Computed values

Crystal & Symmetry & Theory & Result \\
\hline
BaAu2Zn3 & C2/m & r²SCAN & cell volume per atom 21.8 Å3/atom \\
Bi₃RhMn & No. 65 & r2SCAN+rVV10 & density of states at the Fermi level 0.38 per eV per atom \\
K2UPuO6 & Fm-3m & r2SCAN+U & K 3p PDOS per atom integrated over occupied states 6.0; band center ε_3p − E_VBM of occupied K states -12.73 eV; U 6d PDOS per atom integrated over occupied states 1.7; band center ε_6d − E_VBM of occupied U states -3.78 eV; U 5f PDOS per atom integrated over occupied states 2.4; band center ε_5f − E_VBM of occupied U states -2.62 eV \\
Mg6ZnBi & Amm2 & r²SCAN & real part of the dielectric function at 633 nm -31; ε2 at 633 nm 26 \\
Hf₄CAs₂N & No. 164 & r²SCAN & reflectivity at 450 nm 44 %; reflectivity at 550 nm 46 %; reflectivity at 633 nm 49 %; reflectivity at 650 nm 50 % \\
La6SiSe2S3 & C2/m & r2SCAN+rVV10 & density of states at the Fermi level 0.39 per eV per atom \\
Co₂FeTi & No. 123 & r²SCAN & saturation magnetization 1.31 T; spin polarization P at the Fermi energy 32 % \\
RuNaCl₅ & No. 15 & r2SCAN+rVV10 & electron effective mass at 5° from the normal to the bc plane 26 m_0; electron effective mass at 5° from the c axis 49 m_0 \\